formula  system  method  remark  lower bound on log10 of the Mo(110):hydroxylated Si3N4 uptake-rate ratio at 250 °C  lower bound on log10 of the Mo(110):hydroxylated Si3N4 uptake-rate ratio at 400 °C  lower bound on log10 of the Mo(110):hydroxylated Si3N4 uptake-rate ratio at 550 °C  upper end of the estimated range of log10 of the Mo(110) versus hydroxylated Si3N4 uptake-rate ratio at 250 °C  upper end of the estimated range of log10 of the Mo(110) versus hydroxylated Si3N4 uptake-rate ratio at 400 °C  upper end of the estimated range of log10 of the Mo(110) versus hydroxylated Si3N4 uptake-rate ratio at 550 °C
bare Mo(110) vs. β-Si3N4(0001) (6.0 nm⁻² OH, 6.0 nm⁻² NH)  initial uptake of MoCl5 after the inhibitor butanal (100 Pa; a layer with a one-molecule gap in each cell wherever it stays), partial pressure of the precursor: 10 Pa  transition-state theory on optB88-vdW//r²SCAN+rVV10 (no better than guessing on published processes)  r2SCAN+rVV10 missed its lab check on sticking probabilities; first steps on ideal surfaces, not a film's selectivity; the limits are for a further step that takes 1 s or no time; the slab has a lower form; this approach missed its lab check on selectivity; uptake on Mo(110) is rough; uptake on hydroxylated Si3N4 may be too high  -2.9  0.2  -1.1  4.1  4.2  4.2